Calculations on a Zn atom (bonded to 4 O; 2.74 Å from the defect) at an O vacancy holding two H (charge +2; as one H on metal and a hydroxyl; the missing O was bonded to 3 In and 1 Zn; nearest metals In at 2.1 Å, In at 2.1 Å, In at 2.6 Å, Zn at 2.7 Å and Ga at 3.2 Å) in amorphous InGaZnO4 quenched at 3 K/ps with r2SCAN (remark: such values missed their lab check; a learned potential made the glass) yield an electric quadrupole interaction constant C_Q(⁶⁷Zn) of 18.9 MHz and an asymmetry parameter of the nuclear quadrupole interaction of 0.84.